Calculated properties

Crystal  Symmetry  Method  Result
Mn2SnBi  P-6m2  r²SCAN  net magnetization 1.79 Bohr magnetons per atom
cubic Eu2Si4N7  F-43m  GGA-PBE  ΔHf -1.02 eV/atom
monoclinic AgFeSe2  Pc  r2SCAN+rVV10  ΔHf -0.11 eV/atom
La2Co3  P-3m1  GGA-PBE  ΔHf -0.04 eV/atom
tetragonal FeMo2O6  P-421m  r2SCAN+U  ΔHf -1.91 eV/atom
MgMnTiO4  Imma  r2SCAN+U  net magnetization 0.00 Bohr magnetons per atom
orthorhombic PbLaO2F  Pnma  r2SCAN+rVV10  ΔHf -2.95 eV/atom
monoclinic LiBeN  P21/c  GGA-PBE  G-modulus 75 GPa; Young's modulus (Y) 180 GPa